HISS predicts that an O vacancy in amorphous Ga-Zn oxide (Ga:Zn = 1:1) (remark: a learned potential made the glass; not checked against measurements) has a spread (1σ) of the +2/0 defect transition level over sites of 0.48 eV, a site-to-site standard deviation of the +2/0 thermodynamic transition level, allowing any energy-lowering hop in each charge state of 0.39 eV and a site-to-site spread (SD) of the +2/0 CTL, both charge states held at one site of 0.39 eV. r2SCAN+rVV10 predicts that the reaction SiMe3(NMe2) → C5H14NSi* + H* (by C-H scission; SiMe3(NMe2) = (dimethylamino)trimethylsilane) on bare Pt(111) (1.07 nm² cell) (remark: not checked against measurements; its electronic state is in doubt) has an adsorbed-product state energy with respect to the isolated reactants of -1.91 eV. LAK on r2SCAN geometries predicts that an In atom (neighbours O at 2.04, 2.13, 2.16, 2.26, 2.33 and 2.37 Å; nearest metal Zn at 3.03 Å; 3.87 Å from the defect) at interstitial H (charge 0; as H on metal; nearest metals Zn at 1.7 Å, Zn at 1.8 Å, Zn at 3.0 Å, In at 3.6 Å and In at 3.7 Å) in a-InGaZnO (In:Ga:Zn = 3:1:2) (remark: a learned potential made the glass; the structure isn't a minimum in HSE06; this form is never the stable one in HSE06) has a local s spin magnetization inside the PAW sphere of -0.003 electrons, a p contribution to the atom's net spin in its projector augmented-wave (PAW) sphere of -0.002 electrons and a l = 2 spin population in the atom's PAW augmentation sphere of 0.000 electrons. HSE06 ΔSCF on r2SCAN geometries predicts that a Zn atom (neighbours O at 1.90, 2.01, 2.08 and 2.20 Å; nearest metal Zn at 3.04 Å; 3.81 Å from the defect) at an O vacancy (charge +2; the missing O was bonded to 3 Ga; nearest metals Ga at 1.7 Å, Ga at 1.9 Å, Zn at 3.1 Å, Zn at 3.3 Å and Ga at 3.4 Å) in a-InGaZnO (In:Ga:Zn = 1:3:2) (remark: not checked against measurements; a learned potential made the glass; includes a lasting rearrangement of the glass; without the cell's charged background, about 0.2 eV higher per unit of positive charge) has a Zn 2p chemical shift in binding energy, referenced to the average of all Zn sites in the defect-free film of 0.67 eV. r2SCAN predicts that the (Al_Zn–V_Zn) defect complex in monoclinic ZnGaInO4 in P2/m (Ga/Zn row ordering, q = -1) (remark: such values missed their lab check) has an initial-state O 1s core-level binding energy shift relative to the pristine crystal for an atom 1.4 Å from the defect center of -0.58 eV, an initial-state O 1s core-level binding energy shift relative to the pristine crystal for an atom 1.5 Å from the defect center of -0.61 eV, an average initial-state O 1s core-level shift (CLS, binding-energy scale) from pristine bulk for 2 atoms in the shell 2.7 Å from the defect center, lower in value of the shell's 2 environments of -1.10 eV, an O 1s BE(defective) − BE(pristine), initial state only, 2-atom mean for the higher-valued of 2 kinds of site at 2.7 Å from the defect centre of -0.39 eV, an initial-state O 1s core-level binding energy shift relative to the pristine crystal for an atom 3.3 Å from the defect center of -0.32 eV and an initial-state O 1s core-level binding energy shift relative to the pristine crystal for an atom 3.4 Å from the defect center of -1.11 eV. RPBE gives Nb migration by the vacancy mechanism in hcp Co in P63/mmc (path: the lowest for long-range travel, on Co's site, paired with a vacancy of Co) a migration barrier Em of 1.03 eV. RPBE gives interstitial O at the coincidence interface of C54 TiSi2(001) with Ru(0001) (solute coverage of one atom per 0.79 nm², 1 surface cells matched to 3, twisted by 29.9°, Ru under 2% and 1.4% strain, shortest axis taken as a and longest as c) (remark: the same calculation in r2SCAN missed its lab check; an idealized interface, with no sites tried inside the Ru; the conductor would break within itself first) a Rice-Wang embrittlement energy per solute atom, signed negative for embrittlers and positive for cohesion enhancers, solute ending up on the Ru fracture surface of -1.55 eV. r2SCAN+rVV10 gives the etch step (*N)2(*NH)Si(OH) + HCl(g) → (*N)(*NH)SiCl(OH) + *NH (HCl breaking the Si-N back bond (to *N)) on OH/NH-terminated β-Si3N4(0001) (6.0 OH/nm², 6.0 NH/nm²) (1.50 nm² supercell) (remark: the surface is metastable, as it has a lower form) a zero-point energy correction to the barrier relative to the adsorbed reactant of -0.05 eV, a zero-point energy correction to the TS energy with respect to the isolated reactants of 0.00 eV, a ZPE correction to the reactant adsorption energy of 0.04 eV and a zero-point vibrational energy (ZPVE) contribution to the reaction energy from isolated reactants to product of 0.13 eV. r2SCAN on r2SCAN+rVV10 geometries gives the reaction Sr-O + H2O → Sr-OH + H-O of one molecule with one Sr-O bond in SrTiO3 glass (attack at Sr in 7-fold O coordination, breaking a typical 2.59 Å bond to O, which has 1 Ti and 3 Sr nearest neighbors and bond angles of 106°, 110° and 118° with that bond) (remark: not checked against measurements; a learned potential made the glass; other bonds change too; the search is unsure in glasses with a metal) an energy of the pre-reaction complex relative to the gas-phase molecule and the bare glass of -0.02 eV. ωB97M-V without VV10//ωB97X-D3(BJ) predicts that gaseous Hf(SH) (name: (sulfanyl)hafnium) (remark: not checked against measurements) has an average static electronic dipole polarizability of 15.9 Å3. RPBE predicts that Cl adatom on clean Ag(111) (θ = 0.87 nm⁻²) (remark: the same calculation in r2SCAN+rVV10 missed its lab check) has an adsorption energy, defined as E(adsorbate/surface) − E(surface) − E(free adsorbate) of -2.73 eV and an adsorption energy using one-half the total energy of free Cl2 as the zero of -1.44 eV. LAK on r2SCAN geometries predicts that an O atom (bonded to 2 Ga and 1 Zn; 3.75 Å from the defect) at interstitial H (charge +1; as a hydroxyl; nearest metals Ga at 2.4 Å, Ga at 2.4 Å, Ga at 2.7 Å, Ga at 2.8 Å and Ga at 3.2 Å) in a-InGaZnO (In:Ga:Zn = 1:2:1) (remark: such values missed their lab check; a learned potential made the glass; includes a lasting rearrangement of the glass) has a ¹⁷O NMR quadrupolar coupling parameter C_Q of 2.66 MHz. r2SCAN gives an O atom (bonded to 2 In and 1 Ga; 3.41 Å from the defect) at an O vacancy holding one H (charge +1; as H on metal; the missing O was bonded to 3 In; nearest metals In at 2.0 Å, In at 2.5 Å, Zn at 2.8 Å, In at 2.9 Å and In at 3.3 Å) in a-InGaZnO (In:Ga:Zn = 4:2:3) (remark: such values missed their lab check; a learned potential made the glass) a ¹⁷O NMR quadrupolar coupling parameter C_Q of 3.32 MHz and a η (EFG) of 0.20. PBE0-D3(BJ) gives the gas-phase reaction Ge(NEtMe)2 → Ge(NEtMe) + NEtMe a r(Ge-N), leaving ligand, reactant geometry of 1.842 Å, a cumulative Wiberg-Mayer bond order of the leaving ligand to the remaining fragment of 1.06, a relaxed force constant of the dissociating bond of 324 N/m, a QTAIM charge of the leaving ligand in the reactant of -0.53 e and a vertical electronic dissociation energy (unrelaxed fragments) of 298 kJ mol⁻¹. PBEsol ΔSCF on r2SCAN+rVV10 geometries gives a C atom (in C6H16NSi; bonded to H, N and 2 C; one of 2 alike) of reacted SiH3(NiPr2) (split into C6H16NSi (on O) and H (on Mo)) on (110) surface of molybdenum with a 2×1 superstructure of oxygen in threefold hollows at half-monolayer coverage (θ = 0.89 nm⁻²) (remark: not checked against measurements; other products may be lower; the hole is probably overscreened in this small cell) a core-level C 1s binding-energy shift (relative to C bonded to H, N and 2 C in gaseous SiH3(NiPr2), after adding the adsorbate-free surface's work function) of -0.43 eV. ωB97M-V//r2SCAN+rVV10 gives the reaction Ga(CH3)3(g) + H* → Ga(CH3)2* + CH4(g) (exchange with a surface group; the molecule's C atom bonds to the surface group's H atom, and the rest of the molecule stays on the surface) at a surface N atom on hydrogen-covered GaN(000-1) (H on 3 of every 4 surface atoms, 1.05 nm² slab cell) (remark: not checked against measurements) an activation energy from the adsorbed state of 1.67 eV, a TS energy vs. separated reactants of -0.16 eV and an Ea,rev (from adsorbed products) of 1.02 eV.